DFT results

Within r²SCAN on r²SCAN+rVV10 geometries, the reaction Se-Se + H2 → Se-H + H-Se of one molecule with one Se-Se bond in amorphous As2Se3 network (d(Se–Se) = 2.37 Å, site selected for a low-lying TS, attacked Se (1 Se + 1 As), leaving Se (1 Se + 1 As, at 86° to the bond)) (remark: not checked against measurements; a learned potential made the glass) is found to have a pre-reaction complex (PRC) formation energy from the free gas molecule and the empty glass host of 0.15 eV.

Within DD-PBE0 on HSE06 geometries, a zirconium–fluorine defect pair (Zr_{Si}–F_{i}) in alpha-quartz silicon(IV) oxide in No. 154 (charge 0, spin 1/2, about C1 symmetry, nucleus: Zr with 4 O at 1.91 to 2.16 Å and 1 F at 2.07 Å, part of the defect, 2.16 Å from the atom with the most spin) (remark: the isotropic part is numerically unsure by about 3 MHz; the isotropic part lacks core polarization) is found to have an a_iso(⁹¹Zr) of 16.2 MHz.